Compound & Symmetry & System & Method & Remark & Result & measured \\
\hline
rubidium tetrabromoaurate & P21/c, monoclinic & (001)-oriented surface, 8.7 Å film & DFT-PBEsol & - & electron affinity 5.1 eV & - \\
TiNb4WC4 & P-1, triclinic & substitutional scandium impurity at the titanium site (Sc_Ti), 1 in 4 & r2SCAN+SOC & - & density of states within about 0.4 eV of the Fermi level 0.367 states/eV per atom & - \\
Ag2CdSiS4 & I-42m, tetragonal & (100)-oriented surface, 5.5 Å film & PET-MAD-S 1.6 (machine-learned potential) & - & surface energy 0.6 J/m² & - \\
Ba2Ta2O7 & C2/m, monoclinic & - & hybrid DFT (HSE06) & - & volume 21 Å³ per atom & - \\
B19 TiPd & Pmma, orthorhombic & substitutional zirconium impurity at the titanium site (Zr_Ti), 1 in 16 & hybrid DFT (HSE06) & doubtful: the cells may differ in a second way, such as a distortion that only some of them made, so their differences needn't come from the stated change & density of states within about 0.4 eV of the Fermi level 0.707 states/eV per atom & - \\
MgHgTe2 & P3m1, trigonal & substitutional lithium impurity at the magnesium site (Li_Mg), 1 in 9 & MACE-MPA-0+D3(BJ) (machine-learned potential) & - & substitution energy 0.2 eV & - \\
Ca4BiTe2I & I4/mmm & - & DFT (LDA) & doubtful: it includes the strain energy of another functional's geometry & energy of formation -1.6 eV per atom & - \\
Hf2FePtSb2 & I-42d & neutral Hf-on-Fe antisite, 24-atom cell, from the pure elements & SevenNet-l3i5 (machine-learned potential) & - & defect formation energy 3.0 eV & - \\
Zr2BTe & P63/mmc & - & PET-MAD-S 1.6 (machine-learned potential) & - & elastic constant C44 101.3 GPa; Poisson's ratio (Hill average) 0.202; longitudinal speed of sound in a polycrystal 5.733 km/s; transverse speed of sound in a polycrystal 3.504 km/s; elastic Debye temperature 429.5 K & - \\
TiRu2Pt2Al3 & P4mm, tetragonal & substitutional manganese impurity at the ruthenium site (Mn_Ru) (next to 4 Al, 1 Pt, 5 Ru and 4 Ti), 1 in 8 & DFT-PBEsol & - & density of states within about 0.4 eV of the Fermi level 0.350 states/eV per atom & - \\
FeCo2Pt5Ni2 & P4/mmm, tetragonal & - & EAM (force field) & - & bulk modulus 222 GPa & - \\
Ti13Co2 & P-1, triclinic & neutral titanium-site vacancy (V_Ti) (site 2 of 7), 30-atom cell, Ti-rich & DFT (r2SCAN) & - & defect formation energy 1.3 eV & - \\
Hf2GaN & R-3m, rhombohedral & (11-20)-oriented surface, 9.5 Å film & BLYP & - & density of states within about 0.2 eV of the Fermi level 0.410 states/eV per atom & - \\
CoPt & P-1, triclinic & - & HISS & - & theoretical band gap 0.0 eV & CoPt (P4/mmm): band gap 0 eV (metallic, no gap) \\
ScPd2Zn3 & P6/mmm, hexagonal & - & vdW-DF3-opt2 & - & energy of formation -0.6 eV per atom & - \\
Mn2Fe3Al4 & P-3m1, trigonal & - & DFT-PBEsol & - & bulk modulus 161 GPa & - \\